V_O–S complex near the a-Al$_2$O$_3$/a-SiO$_2$ interface, 0.6 Å into the a-Al$_2$O$_3$ from interface 1; TASK (remark: one site in one model; one charge is only metastable; the glass itself may hold the carrier; includes a wider rearrangement of the stack; its depth differs with its charge; the same calculation in HSE06 missed its lab check); transition level above valence band of amorphous Al2O3 (+3/+2): -0.43 eV